First-principles data

Within DD-PBE0, interstitial O2 in a-InGaZnO4 (cooling rate 3 K/ps) (for E_F at the CB minimum and a reservoir of O2 gas, at the edge of a void where it settles at charge 0 as triplet O2 with a 2.43 Å O–Zn bond, the remaining O having zero metal coordination) (remark: a learned potential made the glass; not checked against measurements, and a related check on crystals missed; without dispersion; one site in one model; includes a lasting rearrangement of the glass) is found to have an E_f (q = 0) of 1.09 eV. Within scalar-relativistic r2SCAN, an isolated pair of neutral Ru and Cs atoms (lowest electronic state found, positive if the Cs end is positive) is found to have a dipole moment with the atoms 0.35 Å apart of -4.51 D, a dipole moment with the atoms 0.4 Å apart of -4.33 D, a dipole moment with the atoms 0.45 Å apart of -4.43 D, a dipole moment with the atoms 0.5 Å apart of -3.62 D, a dipole moment with the atoms 0.6 Å apart of 2.89 D and a dipole moment with the atoms 0.7 Å apart of 0.86 D. Within r2SCAN+rVV10, the reaction P-O + HF → P-F + H-O of one molecule with one P-O bond in phosphorus-doped oxide (PSG) with 1 P per 8 Si (Si32P4O74 cell) (at one 1.59 Å bond picked for a low product, with the attacked P bonded to 4 O, and the leaving O to 2 P at an angle of 132° to the bond, in the product) (remark: the glass is a bond-switching model) is found to have a Bader effective charge of the P being attacked of 3.81 e, a net Bader charge on the departing O of -1.45 e, an AIM charge on the fluorine atom from the reactant molecule of -0.82 e and a q_Bader(transferred H) of 0.71 e. Within optB88-vdW//r2SCAN+rVV10, a full inhibitor layer of phenol (bound by phenol → C6H5O* + ½ H2) on bare Mo(110) (1.54 nm² cell, 2.6 molecules per nm²) (remark: r2SCAN+rVV10 missed its lab check on layers' densities and losses) is found to have a total reaction energy of the layer divided by its number of molecules of -2.97 eV and a re-adsorption reaction energy of the least strongly bound molecule of -2.60 eV. Within CCSD(T)//ωB97X-D3(BJ), the gas-phase ion-pair formation e⁻ + PO(OMe)2 → PO(OMe)⁻ + OCH3⁺ (rearranged) + e⁻ (remark: not checked against measurements) is found to have a thermochemical threshold at 0 K of 8.78 eV. Within r²SCAN, an O atom (neighbours Ga at 1.81 Å (which has 3 O), Ga at 2.08 Å (5 O), In at 2.28 Å (6 O), In at 2.62 Å (6 O); 2.88 Å from the defect) at an O vacancy (charge +1; the missing O was bonded to 2 In and 1 Ga; nearest metals Ga at 1.8 Å, In at 2.2 Å, In at 2.6 Å, In at 3.2 Å and In at 3.4 Å) in amorphous ternary oxide containing indium and gallium in a mole ratio of 2 to 1 (remark: a learned potential made the glass; it may ionize in a larger cell; this form is never the stable one in HSE06) is found to have a s-channel spin population in the atom's projector augmented-wave sphere of 0.004 electrons and a p spin population ρ_p inside the atom's PAW sphere of 0.051 electrons. Within transition-state theory with Eckart tunneling on ωB97M-V//ωB97X-D3(BJ), the gas-phase insertion Pt(CH3)3Cp + SiH2 → Pt(SiH2CH3)(CH3)2Cp (remark: this method missed its lab check on rates; may be far slower at low pressure) is found to have a log10 of the fraction of collisions leading to reaction at 100 °C (high-pressure limit) of -8.0, a log10 of the fraction of collisions leading to reaction at 200 °C (high-pressure limit) of -7.5, a log10 of the fraction of collisions leading to reaction at 300 °C (high-pressure limit) of -7.2 and a log10 of the fraction of collisions leading to reaction at 400 °C (high-pressure limit) of -6.9. Within transition-state theory on r2SCAN+rVV10, the reaction O-[C5H15N2Si]* + Ru(EtCp)2 → O-Ru(EtCp)* + [C5H15N2Si]EtCp (Ru(EtCp)2 = bis(ethylcyclopentadienyl)ruthenium) at a full inhibitor layer of tris(dimethylamino)(methyl)silane (bound by SiMe(NMe2)3 + H* → SiC5H15N2* + C2H7N; 1.4 per nm²) on amorphous SiO2 with 4.1 OH/nm² (lateral cell area 1.45 nm², under 10 Pa of gas) (remark: not checked against measurements; from a constrained structure, not a true saddle; one patch of a glass that a learned potential made; the slab has a lower form; with estimated vibrations) is found to have a log10 of the first-order pre-exponential factor for reaction of the adsorbed species in s⁻¹ at 250 °C of 11.1 and a log10(k/s⁻¹) from the adsorbed state at 250 °C of -36.1. Within transition-state theory on rev-vdW-DF2//r2SCAN+rVV10, the reaction [C4H10O3P]* + MoCl5 → Cl* + [C4H10O3P]MoCl4* at a full inhibitor layer of butylphosphonic acid (bound by BuPO3H2 → PC4H10O3* + ½ H2; 5.4 per nm²), less one molecule per cell, on bare Cu(111) slab (lateral cell area 1.48 nm², under 10 Pa of gas) (remark: not checked against measurements; each molecule is taken to wait as the bound ion; from a constrained structure, not a true saddle; the adsorbed precursor is ionized, so this holds only at about one per cell; the reference layer relaxed to a lower form; the top may be a constrained point on the way into the layer; with estimated vibrations) is found to have a log10(k/s⁻¹) from the adsorbed state at 400 °C of 2.6. Within r²SCAN, an O atom (bonded to 2 In and 2 Zn; 2.76 Å from the defect) at an O vacancy (charge +2; the missing O was bonded to 1 In, 1 Ga and 1 Zn; nearest metals In at 2.3 Å, Zn at 2.5 Å, Ga at 2.7 Å, In at 3.4 Å and In at 3.5 Å) in amorphous In-Ga-Zn-O (In:Ga:Zn = 1:1:4) (remark: such values missed their lab check; a learned potential made the glass) is found to have a ¹⁷O C_Q of 2.89 MHz and an asymmetry parameter of the nuclear quadrupole interaction of 0.82. Within HSE06 on r2SCAN geometries, Al_i in amorphous HfSiO4 (electron chemical potential at midgap) (remark: not checked against measurements; a learned potential made the glass) is found to have an energetically favoured charge state of 3 e. Within scalar-relativistic MP2, a neutral Mg atom interacting with a neutral Br atom in vacuum (vs. E_cm, classical scattering on the repulsive part of V(r), lowest state found) (remark: not checked against measurements; the basis may hold a barely bound electron too tightly) is found to have a MTCS at 300 eV of 1.87 Å², a MTCS at 1000 eV of 0.932 Å² and a MTCS at 3000 eV of 0.423 Å². gaseous Ge(hmds)⁻ (triplet, anion of: (bis(trimethylsilyl)amido)germanium) was studied in ωB97M-V//ωB97X-D3(BJ) (remark: the singlet is spin-contaminated, so the true gap is probably about twice this), where its singlet–triplet electronic energy gap (E_S − E_T) equals 0.18 eV. gaseous SbHF2 (name: difluorohydridoantimony) was studied in B2GP-PLYP-D3(BJ)//ωB97X-D3(BJ) (remark: not checked against measurements), where its vertical ionization potential equals 10.84 eV, its adiabatic IP (cation undergoes rearrangement) equals 9.22 eV, its EA_adiab equals 1.07 eV and its vertical detachment energy of the anion equals 2.81 eV. C on As's site next to interstitial H in zinc-blende AlAs (F-43m) (in its lowest form at each charge) was studied in HSE (remark: not checked against measurements), where its algebraically smallest eigenvalue of P_ij, the elastic dipole tensor, in the -2 charge state with E_F at the valence-band edge (positive if the crystal expands) equals -12.7 eV, its second-largest principal value of the elastic dipole tensor P_ij at q = -2 with the Fermi level at the valence band edge (positive sign for expansion) equals -12.0 eV and its P_max(q = -2, E_F = E_VBM), largest eigenvalue of the elastic dipole tensor (positive = expansion) equals -11.2 eV. Within r2SCAN + Boltzmann transport with a constant mean free path, BaPd2P4 (I4/mmm) (r2SCAN-relaxed structure) (remark: this method missed its lab check) is found to have an apparent carrier concentration from the magnitude of the mean Hall coefficient at 295 K of 0.471 ×10²² cm⁻³ and a ratio of Hall mobility to mean free path (in nm) at 295 K of 4.31 cm²/Vs. the gas-phase reaction RhCl3 + SiH4 → RhHCl2 + SiH3Cl was studied in PBE0-D3(BJ) (remark: a ground state's spin is unsure), where its magnitude of the imaginary frequency at the transition state equals 88 1/cm, its interatomic distance between silicon and hydrogen in the transition state, for the bond that breaks equals 1.742 Å, its interatomic distance between rhodium and chlorine in the transition state, for the bond that breaks equals 2.274 Å, its internuclear distance of the partially formed Rh-H bond in the activated complex equals 1.621 Å and its internuclear distance of the partially formed Cl-Si bond in the activated complex equals 2.973 Å. a neutral Si atom interacting with a neutral Te atom in vacuum (lowest unrestricted SCF solution located) was studied in scalar-relativistic r2SCAN, where its ⟨S²⟩(R = 1.2 Å) equals 0.00, its ⟨S²⟩(R = 1.3 Å) equals 0.00, its ⟨S²⟩(R = 1.4 Å) equals 0.00, its ⟨S²⟩(R = 1.5 Å) equals 0.00, its ⟨S²⟩(R = 1.6 Å) equals 0.00 and its ⟨S²⟩(R = 1.8 Å) equals 0.00. the aqueous conversion of [Ba(C4H4O6)(H2O)7] (distorted bicapped square antiprismatic, singlet, ligand bound by 2 alcohol OH and 1 carboxyl O, protonated at coordinated alcohol O ×2) to [Ba(C4H4O6)(H2O)5] (dodecahedral, singlet, ligand bound by 2 alcohol OH and 1 carboxyl O, protonated at coordinated alcohol O ×2) (balanced by liquid water; ligand, in any protonation state: L-tartrate) was studied in r2SCAN-D4/SMD//B3LYP-D4 with no outer waters (remark: not checked against measurements), where its change in standard Gibbs free energy at 25 °C equals -15.0 kJ mol⁻¹. Within GGA-PBEsol, Be on Ga's site in beta-Ga2O3 (C2/m) (tetrahedral Ga site, charge -1) is found to have a Be–O distance to the 2 nearest O neighbors of 1.66 Å, a force constant k of the Be–O stretch (2 nearest O atoms) of 4.4 eV/Å², a Be–O distance (3rd nearest O atom) of 1.68 Å, a Be–O stretching force constant for the 3rd nearest O atom of 3.4 eV/Å², a d(Be–O) for the 4th nearest O atom of 1.81 Å and a bond-stretching force constant k between Be and its 4th closest O atom of -0.7 eV/Å². Within harmonic transition-state theory on rev-vdW-DF2, *CH2ICHO + *O → *CH2ICO + *OH on Ru(0001) (remark: this method missed its lab check on barriers; only an estimate, as no saddle converged; a reactant or product has no intact minimum) is found to have a log10 of the site-normalized forward rate constant in s⁻¹ at unit coverages, 200 °C of 4.6, a log10 of the site-normalized forward rate constant in s⁻¹ at unit coverages, 300 °C of 6.3 and a log10 of the site-normalized forward rate constant in s⁻¹ at unit coverages, 400 °C of 7.4. Within PBEsol ΔSCF on HSE06 geometries, a Hf atom (bonded to 4 O at 1.95 to 2.01 Å and 1 F at 2.30 Å; bonded to the added F; 1.4 Å into the amorphous HfO2 from the interface) at an O vacancy with added F (charge +1; 0.8 Å into the amorphous InGaZnO4 from the interface) in a stack of a-HfO2/a-InGaZnO4 stack (remark: atoms' shifts narrowly missed their lab check; one small model of the interface; includes a wider rearrangement of the stack; atoms move off their sites; the frozen core made Hf's shifts 21% too large in test molecules) is found to have a core-level shift (CLS) of Hf 4f from its mean binding energy inside the pristine (defect-free) amorphous HfO2 of 0.35 eV, a Hf 4f initial-state shift with respect to the average binding energy in the interior of the amorphous HfO2 without the defect of 0.20 eV and a total minus initial-state Hf 4f BE shift, both measured from the mean line inside the amorphous HfO2 with the defect absent of 0.15 eV. Within PBEsol + Landauer transport, Co substituting for Ti at the (011) twin boundary in C54 TiSi2 (0.88 at./nm² of solute, a < b < c) (remark: the same calculation in r2SCAN missed its lab check on pure metals' clean boundaries; the solute hardly binds there; the solute's site lies off the boundary plane; may not be converged) is found to have an impurity-induced excess boundary resistance (resistance × area) of 0.578 fΩ m², an ASR (area-specific resistance) of 1.36 fΩ m², a R̄ of 45.4 % and a Landauer conductance divided by cross-sectional area of 0.3337 ×10¹⁵ S/m². Within HSE, boron incorporated on the tungsten sublattice in WO3 (P2_1/c) (remark: the host's gap is unsure) is found to have an ε(+3/+2) − E_v of 0.67 eV, an E_c − ε(+3/+2) of 2.43 eV, an ε(0/-3) − E_v of 1.87 eV and an E_c − ε(0/-3) of 1.23 eV.